First-principles data

1. sulfur at a Σ7 (321)[-111] symmetrical tilt grain boundary in face-centered cubic copper, substituting for Cu, 4.18 solute atoms per nm²: r2SCAN d_min(S-Cu) 2.31 Å, Bader charge of the S solute -0.81 e, grain boundary expansion relative to the clean boundary, measured along the boundary normal 0.03 Å